Calculated properties

Boltzmann equation in r2SCAN predicts that CeTh<sub>2</sub>O<sub>6</sub> (Immm, no. 71) has a mean lattice thermal conductivity at 300 K by the Boltzmann equation in r2SCAN of 9.79 W/(m K).